At the transition-state theory on r2SCAN+rVV10 level, MoO2Cl2 adsorbed on a full inhibitor layer of 1,3-dimethylimidazol-2-ylidene (bound by IMe → C5H7N2* + ½ H2; 2.6 per nm²) on bare Mo(110) (1.54 nm² cell, gas at 10 Pa) (remark: not checked against measurements; the inhibitors move aside, over an unknown barrier; with estimated vibrations) shows a log10 of the equilibrium fractional coverage by the intact molecule at 400 °C, ignoring reactions of -1.4.